Computed values

Task: estimate the ωB97M-V//PBE0-D3(BJ) result for the gas-phase reaction Ru(CO)4(PF3) → Ru(CO)3(PF3) + CO (remark: this method missed its lab check).
Answer: Gibbs energy of reaction at 700 K and 1 bar 26 kJ/mol

Q: What does ωB97M-V//PBE0-D3(BJ) give for the gas-phase reaction [Zn(OMe)2]2 → 2 Zn(OMe)2 (remark: not checked against measurements)?
A: The Gibbs energy of reaction at 700 K and 1 bar is 41 kJ/mol.